Calculations on a single Ni adatom on clean tetragonal W2N(001) (β-Mo2N structure) with transition-state theory on r²SCAN+rVV10 with rev-vdW-DF2's prefactor (remark: this method missed its lab check on barriers; the adatom is metastable, as it's lower once it enters or rearranges the surface; the slab's magnetism may be an artefact; the surface is metastable, as it has a lower form) yield a rate per path of hopping in the easiest direction (25 °C) of 1.3e-07 s⁻¹, a rate per path of hopping in the easiest direction (100 °C) of 0.00089 s⁻¹, a rate per path of hopping in the easiest direction (250 °C) of 22 s⁻¹ and a rate per path of hopping in the easiest direction (400 °C) of 5800 s⁻¹. Calculations on slip by 1/2[1-10] on (111) in GaSb (F-43m) (in the shuffle set, with 10×10²⁰ free holes per cm³) with PBEsol on r²SCAN geometries (remark: not checked against measurements) yield a unstable stacking fault energy (also relaxed sideways) of 791 mJ/m². With optB88-vdW//rev-vdW-DF2, we obtain for H loss from SiHOC(CH3)(CHC(CH3)(O))* to form SiOC(CH3)(CHC(CH3)(O))* + H* on PtSi(011) (Si-terminated, axis convention b < a < c) (remark: not checked against measurements) a reaction energy (each species adsorbed separately) of -0.08 eV. Calculations on the gas-phase dissociative electron attachment e⁻ + MoCl3(OMe) → MoCl3 + OCH3⁻ with ωB97M-V//ωB97X-D3(BJ) (remark: not checked against measurements) yield a thermochemical threshold energy at 0 K of 1.72 eV. Calculations on layered hexagonal (held flat) AlN with La on 16.7% of the cation sites (stress-free, one quasi-random Al40La8N48 cell) with GGA-PBEsol (remark: not checked against measurements) yield an energy relative to the wurtzite phase of 277.0 meV per formula unit. With r2SCAN meta-GGA, we obtain for ZnO in the P63mc structure containing 8.8×10²⁰ niobium impurities per cubic centimeter on 2.08% of the zinc lattice positions (periodic array of neutral dopants, at the undoped r2SCAN lattice, site symmetry m, no spin-orbit coupling) (remark: not checked against measurements; another form is close in energy, and other methods may prefer it) a Fermi level above the conduction band edge (undoped host with as many electrons in rigid bands) of 1.471 eV and a density of states at the Fermi level (undoped host with as many electrons in rigid bands) of 2.6e+21 per eV per cm³. With r²SCAN+rVV10, we obtain for a B atom (bonded to 3 Cl, and to O of the surface) of intact adsorbed BCl3 on clean amorphous InGaZnO4 (coverage = 0.86/nm2) (remark: one small patch, and a learned potential made the glass; partly dissociated, with a bond stretched by over 18%; at best metastable, as a reacted form is lower) a shortest bond length B-Cl of 1.77 Å, a longest bond length B-Cl of 2.07 Å, a bond length B-O (to the surface) of 1.41 Å and a height above the adsorbate-free surface's top heavy atom of 0.2 Å. With PBEsol ΔSCF on r²SCAN geometries, we obtain for a Pd dopant on a Sn site in rutile tin(IV) oxide (P42/mnm) (charge 0, atom: O with 1 Pd at 2.02 Å and 2 Sn at 2.07 Å, 2.0 Å from the defect) (remark: such values missed their lab check) a core-level O 1s binding-energy shift (relative to the perfect crystal) of -0.07 eV. With ωB97X-D3(BJ), we obtain for gaseous BHF⁺ (singlet, cation of: fluorohydridoboron) a zero-point energy of 0.370 eV. With r²SCAN+rVV10, we obtain for a free-standing (112) slab of tetragonal (P42/nmc) Hf0.5Zr0.5O2 with 8 cation layers (3.6 x 3.6 x 5.2 Å reference cell for hkl, interleaved Hf and Zr planes, top and bottom surfaces each with 2 H2O adsorbed per 37 Å² cell) (remark: not checked against measurements; it may have no barrier to the lower form; only metastable) an energy relative to the bulk monoclinic (P21/c) phase and free H2O at 0 K of 193.1 meV per cation and an energy above the lowest structure found for this film of 94 meV per cation. With r²SCAN+rVV10, we obtain for lead- and tantalum-doped TiO2 anatase (1 Pb and 2 Ta in place of titanium in 8 formula units) (space group P2, fully optimized lattice, most stable atomic arrangement found) (remark: not checked against measurements) an effective coordination number of Ta of 5.9, a largest displacement of Ta from its ideal site of 0.28 Å, a mean bond length of Pb of 2.495 Å, a shortest bond of Pb of 2.438 Å, an effective coordination number of Pb of 5.9 and a largest displacement of Pb from its ideal site of 0.07 Å. With r2SCAN meta-GGA, we obtain for interstitial B in trinickel aluminide (Ni3Al) (Pm-3m) (B at its preferred site, with 6 Ni in its coordination shell) (remark: run without spin, though r2SCAN would give the crystal moments) a vibrational energy ħω of B in the fixed host (lowest of three modes) of 87 meV, a vibrational energy ħω of B in the fixed host (middle of three modes) of 87 meV and a vibrational energy ħω of B in the fixed host (highest of three modes) of 87 meV. With ωB97X-D3(BJ), we obtain for gaseous InCl2(Me-amd)⁻ (doublet, anion of: dichloro(N,N'-dimethylacetamidinato)indium) a Hirshfeld charge on the In atom of 0.30 e, a least positive Hirshfeld charge on one Cl atom of -0.46 e, a most positive Hirshfeld charge on one Cl atom of -0.44 e, a Hirshfeld charge on the N,N'-dimethylacetamidinato ligand of -0.41 e, a Hirshfeld spin population on the In atom of 0.68 and a lowest Hirshfeld spin population on one Cl atom of 0.08. With LAK on r²SCAN geometries, we obtain for an O atom (bonded to 1 In, 2 Ga and 1 Zn; to 1 In and 2 Ga without the defect; 2.95 Å from the defect) at an O vacancy holding two H (charge 0; as two H on metals; the missing O was bonded to 2 In and 1 Zn; nearest metals In at 2.0 Å, Zn at 2.3 Å, In at 2.4 Å, Ga at 2.8 Å and Ga at 3.4 Å) in amorphous InGaZnO_x (In/Ga/Zn molar ratio 3/2/1) (remark: such values missed their lab check; a learned potential made the glass) a quadrupole coupling C_Q of ¹⁷O of 2.44 MHz. With rev-vdW-DF2, we obtain for adsorbed HCOO on Mo(110) with preadsorbed F at 10.7 atoms/nm² (supercell area of 1.12 nm²) (remark: the layer rearranges into a higher form than its reference, and a lower one may exist; the layer has a lower arrangement that the search missed) a shortest bond from adsorbate O to surface Mo of 2.11 Å, a shortest bond from adsorbate C to surface Mo of 2.35 Å, a O-C bond length within the adsorbate of 1.36 Å and a C-H bond length within the adsorbate of 1.10 Å. Calculations on polar orthorhombic (Pca21) ZrO2 with uncompensated vacancies on 1.56% of the O sites ((001) film at 0% biaxial strain, Zr32O63 cell, single domain, axis 1 the long one and 3 along the polarization as counted from fluorite) with r²SCAN+rVV10 (remark: not checked against measurements) yield an elastic constant C11 of 375 GPa, an elastic constant C22 of 380 GPa, an elastic constant C33 of 356 GPa, an elastic constant C23 of 121 GPa, an elastic constant C13 of 110 GPa and an elastic constant C12 of 148 GPa.